alpha-RbAlF4 in P4/mbm, Zn substituting for Al, 1 in 4; PBE; net spin magnetisation per cell 0.999 Bohr magnetons; maximum site-projected spin moment 0.224 Bohr magnetons
trigonal Al3Sb2As in P3m1, Ge substituting for Al (next to 1 As and 3 Sb), 1 in 12; HSE06 (remark: doubtful: differences from other cells or methods may come from unequal k-meshes, smearings or other settings); net spin magnetisation per cell 0.000 Bohr magnetons; maximum site-projected spin moment 0.000 Bohr magnetons
orthorhombic TiPN3 in Amm2, neutral P vacancy, 30-atom cell; PBE; net spin magnetisation per cell 1 Bohr magnetons; maximum site-projected spin moment 0.349 Bohr magnetons
beta-Sn3N4, Ga substituting for Sn, 1 in 12; LDA (remark: doubtful); net spin magnetisation per cell 0.149 Bohr magnetons; maximum site-projected spin moment 0.086 Bohr magnetons
rhombohedral GaP in R-3m, neutral P interstitial, 28-atom cell; PBEsol (remark: doubtful); net spin magnetisation per cell 0.393 Bohr magnetons; maximum site-projected spin moment 0.046 Bohr magnetons
trigonal Sn2SiGe3 in P3m1, neutral Si vacancy (next to 4 Sn), 36-atom cell; HSE06 (remark: doubtful); net spin magnetisation per cell 0.500 Bohr magnetons; maximum site-projected spin moment 0.048 Bohr magnetons
monoclinic Mg2Cd2SeTe3 in C2, Bi substituting for Cd, 1 in 8; PBEsol (remark: doubtful); net spin magnetisation per cell 0.224 Bohr magnetons; maximum site-projected spin moment 0.054 Bohr magnetons
cotunnite PbF2, Bi substituting for Pb, 1 in 8; PBE (remark: doubtful); net spin magnetisation per cell 0.092 Bohr magnetons; maximum site-projected spin moment 0.007 Bohr magnetons
Sn3GeO8 in R-3, neutral Sn vacancy, 24-atom cell; r²SCAN; net spin magnetisation per cell 4 Bohr magnetons; maximum site-projected spin moment 0.632 Bohr magnetons
post-perovskite CaIrO3, neutral B in an interstitial position, 30-atom cell; PBEsol (remark: doubtful); net spin magnetisation per cell 0.000 Bohr magnetons
rhombohedral AlB5N6 in R3, Si substituting for N (site 1 of 4), 1 in 24; PBEsol; net spin magnetisation per cell 0.999 Bohr magnetons; maximum site-projected spin moment 0.230 Bohr magnetons
rhombohedral CsCaH3 in R-3m, neutral Cs vacancy, under -1% of biaxial strain in the (111) plane (on the ordered crystal's own axes), 45-atom cell; PBE (remark: doubtful); net spin magnetisation per cell 0.000 Bohr magnetons; maximum site-projected spin moment 0.000 Bohr magnetons
triclinic K5Te3 in P-1, Bi substituting for Te (10-fold site), 1 in 12; PBEsol (remark: doubtful: the moment doesn't fit the electron count, so bands are partly filled on this k-mesh); net spin magnetisation per cell 1.998 Bohr magnetons; maximum site-projected spin moment 0.605 Bohr magnetons
trigonal WMoS3Te in P3m1, Sb substituting for W (next to 3 S and 3 Te), 1 in 6; PBE+D3(BJ) (remark: doubtful); net spin magnetisation per cell 0.116 Bohr magnetons; maximum site-projected spin moment 0.027 Bohr magnetons
rutile-type FeF2, neutral F vacancy, 24-atom cell; PBEsol; net spin magnetisation per cell 0.911 Bohr magnetons; maximum site-projected spin moment 3.498 Bohr magnetons
rhombohedral MgBi2TiS6 in R3, Cd substituting for Bi (site 2 of 2), 1 in 6; LAK (remark: doubtful); net spin magnetisation per cell 0.333 Bohr magnetons; maximum site-projected spin moment 0.030 Bohr magnetons
tetragonal Cu2ZnSnS4 in I-42m, neutral Zn-on-Sn antisite defect, 32-atom cell; PBE (remark: doubtful: the moment doesn't fit the electron count, so bands are partly filled on this k-mesh); net spin magnetisation per cell 0.579 Bohr magnetons; maximum site-projected spin moment 0.038 Bohr magnetons
trigonal TiSiC2 in P3m1, Al substituting for Si (site 1 of 2), 1 in 8; LDA (remark: doubtful: the moment doesn't fit the electron count, so bands are partly filled on this k-mesh); net spin magnetisation per cell 0.602 Bohr magnetons; maximum site-projected spin moment 0.082 Bohr magnetons
trigonal Cs4PdPtC4 in P-3m1, Co substituting for Pd, 1 in 4; HSE06 (remark: doubtful); net spin magnetisation per cell 1 Bohr magnetons
monoclinic Cd4ZnS3Se2 in Cm, Cl substituting for S (site 1 of 3), 1 in 9; r²SCAN (remark: doubtful: the moment doesn't fit the electron count, so bands are partly filled on this k-mesh); net spin magnetisation per cell 0.553 Bohr magnetons; maximum site-projected spin moment 0.022 Bohr magnetons
cubic BaZrO3 in Pm-3m, As substituting for O, 4.17% As; PBE; net spin magnetisation per cell 1 Bohr magnetons; maximum site-projected spin moment 0.321 Bohr magnetons
cubic LiH in Fm-3m, Co substituting for Li, 1 in 27; r²SCAN; net spin magnetisation per cell 2 Bohr magnetons; maximum site-projected spin moment 1.543 Bohr magnetons
NiCO3 in R-3c, Co substituting for Ni, 1 in 8; PBEsol; net spin magnetisation per cell 1 Bohr magnetons; maximum site-projected spin moment 2.497 Bohr magnetons
rhombohedral SbNiO3 in R3, neutral Sb-on-Ni antisite defect (site 1 of 2), 40-atom cell; PBE; net spin magnetisation per cell 1 Bohr magnetons; maximum site-projected spin moment 1.399 Bohr magnetons
trigonal In4Ga2As5Sb in P3m1, Si substituting for As (site 1 of 5), 6.67% Si; PBE (remark: doubtful); net spin magnetisation per cell 0.456 Bohr magnetons; maximum site-projected spin moment 0.020 Bohr magnetons
hexagonal Sr2TlAsI2 in P-6m2, Cd substituting for Tl, under +0.75% of biaxial strain in the (0001) plane (on the ordered crystal's own axes), 1 in 4; PBE (remark: doubtful: the moment doesn't fit the electron count, so bands are partly filled on this k-mesh); net spin magnetisation per cell 0.778 Bohr magnetons; maximum site-projected spin moment 0.126 Bohr magnetons
trigonal Ge15Si in P3m1, neutral Ge vacancy (site 3 of 15), 48-atom cell; HSE06 (remark: doubtful: the moment doesn't fit the electron count, so bands are partly filled on this k-mesh); net spin magnetisation per cell 1 Bohr magnetons; maximum site-projected spin moment 0.143 Bohr magnetons
orthorhombic CsHClF in Ima2, S substituting for Cl, 1 in 8; LDA; net spin magnetisation per cell 1 Bohr magnetons; maximum site-projected spin moment 0.850 Bohr magnetons
trigonal Zn6S2Se3Te in P3m1, Sb substituting for Se (site 1 of 3), 1 in 9; r²SCAN+D4 (remark: doubtful); net spin magnetisation per cell 0.495 Bohr magnetons; maximum site-projected spin moment 0.112 Bohr magnetons
β-InSe in P63/mmc, Pb substituting for In, 1 in 16; PBE+D3(BJ) (remark: doubtful: the moment doesn't fit the electron count, so bands are partly filled on this k-mesh); net spin magnetisation per cell 0.752 Bohr magnetons; maximum site-projected spin moment 0.106 Bohr magnetons
Cu2InGaO4 in P-3m1, neutral Ga vacancy, 32-atom cell; PBEsol; net spin magnetisation per cell 3 Bohr magnetons; maximum site-projected spin moment 0.218 Bohr magnetons
Hf2Zr3S10, Cl substituting for S (site 2 of 5) in a sheet, 1 in 20; revPBE (remark: doubtful); net spin magnetisation per cell 0.324 Bohr magnetons; maximum site-projected spin moment 0.054 Bohr magnetons